{"formula": "AlGaInN3", "sg": "Cc", "xc": "PBE", "remark": "doubtful: it includes the strain energy of another functional's geometry", "energy difference ΔE with respect to the Cm arrangement having 71% dissimilar-atom pairs [meV atom⁻¹]": -1.050}
{"formula": "AlGaInAs3", "sg": "Pmm2", "xc": "PBEsol", "remark": "doubtful: it includes the strain energy of another functional's geometry", "energy difference ΔE with respect to the Cm arrangement having 71% dissimilar-atom pairs [meV atom⁻¹]": -0.866}
{"formula": "Cd3SSeTe", "sg": "Cm", "case": "Cm order with 57% unlike pairs", "xc": "PET-OMAD-S+D3(BJ) (machine-learned potential)", "energy difference ΔE with respect to the Cm arrangement having 71% dissimilar-atom pairs [meV atom⁻¹]": 4.165}
{"formula": "InGaAlSb3", "sg": "Cm", "case": "Cm order with 57% unlike pairs", "xc": "PBE+D3(BJ)", "remark": "doubtful: it includes the strain energy of another functional's geometry", "energy difference ΔE with respect to the Cm arrangement having 71% dissimilar-atom pairs [meV atom⁻¹]": 5.855}